Computed values

Crystal  Space group  Theory  Incompressibility [GPa]
LuAl3O6  R3  MACE-MPA-0 (machine-learned potential)  192